## ordered Hf₀.₅Ti₂.₅C₂ (Cm, No. 8)
r2SCAN meta-GGA results
intermediate-to-maximum principal plasma frequency ratio: 0.96
flat-surface absorptance averaged over the solar spectrum: 51 %
T_vis (daylight, 10 nm thick film): 32 %
plasmonic quality factor −ε1/ε2 at 633 nm: 0.00
633 nm reflectivity: 46 %
difference in %R between polarizations (λ = 633 nm): 7 points

## Fe₇Co (Im-3m, No. 229)
r2SCAN+rVV10 results
intermediate-to-maximum principal plasma frequency ratio: 1
flat-surface absorptance averaged over the solar spectrum: 39 %
T_vis (daylight, 10 nm thick film): 24 %
plasmonic quality factor −ε1/ε2 at 633 nm: 0.04
633 nm reflectivity: 53 %
difference in %R between polarizations (λ = 633 nm): 0 points

## Ca₃Au₄ (R-3, No. 148)
r2SCAN+rVV10 results
intermediate-to-maximum principal plasma frequency ratio: 0.96
flat-surface absorptance averaged over the solar spectrum: 38 %
T_vis (daylight, 10 nm thick film): 32 %
plasmonic quality factor −ε1/ε2 at 1550 nm: 0.84
1550 nm reflectivity: 78 %
difference in %R between polarizations (λ = 1550 nm): 13 points

## ScTiNi₂Sn₂ (R3m, No. 160)
r2SCAN+rVV10 results
intermediate-to-maximum principal plasma frequency ratio: 1
flat-surface absorptance averaged over the solar spectrum: 53 %
T_vis (daylight, 10 nm thick film): 22 %
plasmonic quality factor −ε1/ε2 at 633 nm: 0.00
633 nm reflectivity: 51 %
difference in %R between polarizations (λ = 633 nm): 2 points

## Li3Cd8 (R-3m)
r2SCAN+rVV10 results
intermediate-to-maximum principal plasma frequency ratio: 1
flat-surface absorptance averaged over the solar spectrum: 24 %
T_vis (daylight, 10 nm thick film): 15 %
plasmonic quality factor −ε1/ε2 at 633 nm: 0.38
633 nm reflectivity: 67 %
difference in %R between polarizations (λ = 633 nm): 0 points

## Ti₃IrO (Cmcm, No. 63)
r2SCAN meta-GGA results
intermediate-to-maximum principal plasma frequency ratio: 0.91
flat-surface absorptance averaged over the solar spectrum: 43 %
T_vis (daylight, 10 nm thick film): 22 %
plasmonic quality factor −ε1/ε2 at 633 nm: 0.00
633 nm reflectivity: 54 %
difference in %R between polarizations (λ = 633 nm): 5 points

## LaMg₁₂ (I4/mmm, No. 139)
r2SCAN meta-GGA results
intermediate-to-maximum principal plasma frequency ratio: 0.63
flat-surface absorptance averaged over the solar spectrum: 23 %
T_vis (daylight, 10 nm thick film): 22 %
plasmonic quality factor −ε1/ε2 at 633 nm: 1.29
633 nm reflectivity: 80 %
difference in %R between polarizations (λ = 633 nm): 3 points

## Pt5B2 (C2/c)
r2SCAN meta-GGA results
intermediate-to-maximum principal plasma frequency ratio: 1
flat-surface absorptance averaged over the solar spectrum: 39 %
T_vis (daylight, 10 nm thick film): 26 %
plasmonic quality factor −ε1/ε2 at 633 nm: 0.24
633 nm reflectivity: 59 %
difference in %R between polarizations (λ = 633 nm): 3 points

## Tb₄GeTe₃ (Cmmm, No. 65)
r2SCAN meta-GGA results
intermediate-to-maximum principal plasma frequency ratio: 0.94
flat-surface absorptance averaged over the solar spectrum: 61 %
T_vis (daylight, 10 nm thick film): 49 %
plasmonic quality factor −ε1/ε2 at 300 nm: 0.00
300 nm reflectivity: 33 %
difference in %R between polarizations (λ = 300 nm): 2 points

## HoNiSn (Pnma, No. 62)
r2SCAN meta-GGA results
intermediate-to-maximum principal plasma frequency ratio: 0.76
flat-surface absorptance averaged over the solar spectrum: 50 %
T_vis (daylight, 10 nm thick film): 33 %
plasmonic quality factor −ε1/ε2 at 250 nm: 0.044
250 nm reflectivity: 42 %
difference in %R between polarizations (λ = 250 nm): 3 points

## Ta5Sb4 (I4/m)
r2SCAN meta-GGA results
intermediate-to-maximum principal plasma frequency ratio: 0.88
flat-surface absorptance averaged over the solar spectrum: 46 %
T_vis (daylight, 200 nm thick film): 0.00 %
plasmonic quality factor −ε1/ε2 at 555 nm: 0.00
555 nm reflectivity: 48 %
difference in %R between polarizations (λ = 555 nm): 1 points

## Sc3Se4 (R3m)
r2SCAN meta-GGA results
intermediate-to-maximum principal plasma frequency ratio: 1
flat-surface absorptance averaged over the solar spectrum: 70 %
plasmonic quality factor −ε1/ε2 at 1550 nm: 0.00
1550 nm reflectivity: 44 %
difference in %R between polarizations (λ = 1550 nm): 0 points